Simulation summary

Compound & System & Functional & Remark & ΔE$_{bulk}$ of the parent crystal at the same strain vs. the strain-free m-phase (P21/c) [meV per cation] \\
\hline
a free-standing (101) film of 5 cation layers cut from tetragonal (P42/nmc) HfO2 & indexed on a 3.6 × 3.6 × 5.2 Å cell, at +1.5% biaxial strain, bare & r2SCAN+rVV10 & not checked against measurements & 138.1 \\
freestanding Hf$_{0.5}$Zr$_{0.5}$O$_2$ membrane with (101) faces and 8 cation layers, derived from the polar oIII polymorph (Pca2_1) & polar axis c, Hf and Zr in alternate planes, at +3% biaxial strain, with 1 × (OH⁻ added on the positive face and H⁺ added on the negative face) per 39 Å² cell & LDA on r2SCAN+rVV10 geometries & not checked against measurements & 140.4 \\
slab model of the cubic ZrO$_2$ (111) surface (Fm-3m, free-standing, 5 cation layers) & at +1.5% biaxial strain, bare, held to its symmetry & PBEsol on r2SCAN+rVV10 geometries & not checked against measurements & 161.6 \\